The reaction Si-CH3 + HF → Si-F + CH4 of one molecule with one Si-CH3 bond in amorphous organosilicate dielectric (SiCOH) containing one -CH3 group per silicon atom (simulated as Si22C22O33H66) (at one 1.86 Å bond picked for a low transition state, with the attacked Si bonded to 2 O and 2 C, and the leaving C to 3 H and 1 Si at angles of 110°, 111° and 112° to the bond) was studied in r²SCAN+rVV10 (remark: the glass is a bond-switching model), where its zero-point correction to the energy of the molecule beside the bond before it reacts (relative to the free gas and the empty glass) equals 0.07 eV, its zero-point correction to the transition-state energy (relative to the free gas and the empty glass) equals -0.02 eV and its zero-point correction to the reaction energy (from the free gas and the empty glass, with the by-product removed to the gas) equals 0.04 eV.
Within r²SCAN+rVV10, the reaction Si-N + H2O → Si-OH + H-N of one molecule with one Si-N bond in amorphous silicon nitride with 20 at.% incorporated H (SiN:H, simulated as Si44N62H26) (at one 1.76 Å bond picked as typical, with the attacked Si bonded to 4 N, and the leaving N to 3 Si at angles of 120° and 122° to the bond) (remark: the glass is a bond-switching model) is found to have a zero-point correction to the energy of the molecule beside the bond before it reacts (relative to the free gas and the empty glass) of 0.12 eV.
Within r²SCAN+rVV10, the reaction Ge-S + HF → Ge-F + H-S of one molecule with one Ge-S bond in a-GeS2 (at one 2.23 Å bond picked as typical, with the attacked Ge bonded to 4 S, and the leaving S to 2 Ge at an angle of 109° to the bond) (remark: a learned potential made the glass) is found to have a zero-point correction to the energy of the molecule beside the bond before it reacts (relative to the free gas and the empty glass) of 0.06 eV, a zero-point correction to the transition-state energy (relative to the free gas and the empty glass) of -0.05 eV and a zero-point correction to the reaction energy (from the free gas and the empty glass) of 0.03 eV.
The reaction Si-O + HF → Si-F + H-O of one molecule with one Si-O bond in Si32P4O74 model of phosphosilicate glass with one phosphorus atom per eight silicon atoms (at one 1.62 Å bond picked as typical, with the attacked Si bonded to 4 O, and the leaving O to 2 Si at an angle of 148° to the bond) was studied in r²SCAN+rVV10 (remark: the glass is a bond-switching model), where its zero-point correction to the energy of the molecule beside the bond before it reacts (relative to the free gas and the empty glass) equals 0.08 eV, its zero-point correction to the transition-state energy (relative to the free gas and the empty glass) equals 0.02 eV and its zero-point correction to the reaction energy (from the free gas and the empty glass) equals 0.10 eV.
The reaction Si-F + HCl → Si-Cl + HF of one molecule with one Si-F bond in Si36F8O68 model of FSG (SiOF) containing 7 atom % F (at one 1.57 Å bond picked as typical, with the attacked Si bonded to 1 F and 3 O, and the leaving F to 1 Si) was studied in r²SCAN+rVV10 (remark: the glass is a bond-switching model), where its zero-point correction to the energy of the molecule beside the bond before it reacts (relative to the free gas and the empty glass) equals 0.03 eV, its zero-point correction to the transition-state energy (relative to the free gas and the empty glass) equals -0.01 eV and its zero-point correction to the reaction energy (from the free gas and the empty glass, with the by-product removed to the gas) equals 0.04 eV.
Within r²SCAN+rVV10, the reaction Al-O + NH3 → Al-NH2 + H-O of one molecule with one Al-O bond in amorphous Zr2Al2O7 (at one 1.85 Å bond picked as typical, with the attacked Al bonded to 6 O, and the leaving O to 2 Al and 1 Zr at angles of 111° and 114° to the bond) (remark: a learned potential made the glass; other bonds change too) is found to have a zero-point correction to the energy of the molecule beside the bond before it reacts (relative to the free gas and the empty glass) of 0.09 eV.
The reaction Si-O + H2 → Si-H + H-O of one molecule with one Si-O bond in porous organosilicate glass (SiCOH) with two methyl groups to three Si (modelled as Si27C18O45H54) (at one 1.62 Å bond picked for a low transition state, with the attacked Si bonded to 3 O and 1 C, and the leaving O to 2 Si at an angle of 136° to the bond) was studied in r²SCAN+rVV10 (remark: the glass is a bond-switching model), where its zero-point correction to the energy of the molecule beside the bond before it reacts (relative to the free gas and the empty glass) equals 0.04 eV, its zero-point correction to the transition-state energy (relative to the free gas and the empty glass) equals 0.12 eV and its zero-point correction to the reaction energy (from the free gas and the empty glass) equals 0.24 eV.
The reaction Si-O + HCl → Si-Cl + H-O of one molecule with one Si-O bond in a-SiO2 (at one 1.61 Å bond picked as typical, with the attacked Si bonded to 4 O, and the leaving O to 2 Si at an angle of 158° to the bond) was studied in r²SCAN+rVV10 (remark: a learned potential made the glass), where its zero-point correction to the energy of the molecule beside the bond before it reacts (relative to the free gas and the empty glass) equals 0.06 eV and its zero-point correction to the reaction energy (from the free gas and the empty glass) equals 0.14 eV.
The reaction P=O + NH3 → P(NH2)-OH of one molecule with one P=O bond in Si28B6P4O75 glass (a borophosphosilicate with Si, B and P in the atomic proportions 14:3:2) (at one 1.45 Å bond picked for a low transition state, with the attacked P bonded to O at 1.45, O at 1.56, O at 1.57 and O at 1.58 Å, and the double bond's O to P at 1.45 Å, the 2nd of 2 such) was studied in r²SCAN+rVV10 (remark: the glass is a bond-switching model), where its zero-point correction to the energy of the molecule beside the bond before it reacts (relative to the free gas and the empty glass) equals 0.06 eV, its zero-point correction to the transition-state energy (relative to the free gas and the empty glass) equals -0.01 eV and its zero-point correction to the reaction energy (from the free gas and the empty glass) equals 0.10 eV.
Within r²SCAN+rVV10, the reaction Si-Si + HF → Si-F + H-Si of one molecule with one Si-Si bond in amorphous SiOₓ with x = 1.5 (modelled as Si44O66) (at one 2.33 Å bond picked for a low transition state, with the attacked Si bonded to 2 O and 2 Si, and the leaving Si to 2 O and 2 Si at angles of 101°, 111° and 122° to the bond) (remark: the glass is a bond-switching model) is found to have a zero-point correction to the energy of the molecule beside the bond before it reacts (relative to the free gas and the empty glass) of 0.07 eV and a zero-point correction to the reaction energy (from the free gas and the empty glass) of 0.06 eV.
The reaction B-C + NH3 → B-NH2 + H-C of one molecule with one B-C bond in Si28B24N54C8H10 model of amorphous SiBCN with 8 at.% hydrogen (at one 1.57 Å bond picked as typical, with the attacked B bonded to 2 N and 1 C, and the leaving C to 2 B and 2 Si at angles of 108°, 113° and 114° to the bond) was studied in r²SCAN+rVV10 (remark: the glass is a bond-switching model; this glass's gap and easiest reactions may be those of defects), where its zero-point correction to the energy of the molecule beside the bond before it reacts (relative to the free gas and the empty glass) equals 0.16 eV, its zero-point correction to the transition-state energy (relative to the free gas and the empty glass) equals 0.06 eV and its zero-point correction to the reaction energy (from the free gas and the empty glass) equals 0.16 eV.
Within r²SCAN+rVV10, the reaction Y-O + H2O → Y-OH + H-O of one molecule with one Y-O bond in a-Y2Si2O7 (at one 2.37 Å bond picked as typical, with the attacked Y bonded to 7 O, and the leaving O to 1 Si and 2 Y at angles of 87° and 129° to the bond) (remark: a learned potential made the glass; other bonds change too) is found to have a zero-point correction to the energy of the molecule beside the bond before it reacts (relative to the free gas and the empty glass) of 0.13 eV.